DFT results

1. Co$_3$In$_2$ (P$\bar{3}$m1, no. 164): SevenNet-0 (machine-learned potential) (remark: not the ground state) frequency of the lowest Γ-point optical mode (negative values denote imaginary frequencies) 85.11 1/cm
2. ZrO2 (P42/nmc), -2.4% biaxial strain in the (001) plane, other dimensions held: PBE0@PBE computed energy gap 6.9 eV; vs expt.: unstrained ZrO2 (tetragonal, P42/nmc): band gap = 5.8 eV
3. Ta$_2$CrC$_3$ (Immm, no. 71): TPSS net magnetic moment μ 0.4 Bohr magnetons per atom
4. BiSbSe$_3$ (R3m, no. 160): LDA (VWN) (remark: doubtful: the gap is so narrow that the bands may be crossed or inverted) computed minimum direct band gap 0.072 eV